Calculations on a sheet of UO2Br (space group Cmcm) (2 layers) with TASK yield a computed band gap of 0.2 eV. With r2SCAN, we obtain for a tantalum-on-zirconium substitution (TaZr) (site 1 of 4) in orthorhombic N8 Ti3 Zr5 (space group Cmm2, no. 35) (1-in-10 replacement) a density of states within about 0.4 eV of the Fermi level of 0.377 states/eV per atom. With r2SCAN, we obtain for Mg substituting for Ca (next to 8 Au, 4 Bi and 2 Ca) in Ca2Au3Bi (space group P6/mmm) (12.5% Mg) (remark: doubtful) a density of states within about 0.4 eV of the Fermi level of 0.333 states/eV per atom. Calculations on cubic Ag1 Cl6 Cs2 Fe1(110) (space group Fm-3m, no. 225) (film thickness 14.3 Å) with HSEsol (remark: not the ground state) yield an ionization potential of 7.1 eV. With r2SCAN+SOC, we obtain for Ag substituting for Pd in ScPdP (space group P31m) (1 in 9) (remark: doubtful: it includes the strain energy of another functional's geometry) a substitution energy of 1.5 eV. With HSE06, we obtain for a nickel-on-gallium substitution (Ni_Ga) in hexagonal C1 Ga1 V2 (space group P6_3/mmc, no. 194) (1-in-8 replacement) a density of states within about 0.4 eV of the Fermi level of 0.386 states/eV per atom. With PBEsol, we obtain for Ba2Au (space group I4/mcm) a density of states within about 0.2 eV of the Fermi level of 1.089 states/eV per atom, a shear modulus (Hill average) of 8.02 GPa, a Young's modulus (Hill average) of 21.58 GPa, an elastic constant C11 of 45.31 GPa, an elastic constant C12 of 16.89 GPa and an elastic constant C13 of 12.60 GPa. With r2SCAN+D4, we obtain for a cadmium-on-magnesium substitution (CdMg) in NaCl-type MgSe (1-in-27 replacement) a computed widest gap near the Fermi level of 2.358 eV and a computed gap between filled and empty levels of 2.358 eV. As measured, undoped MgSe (zincblende, F-43m) has a band gap of 4.0 eV.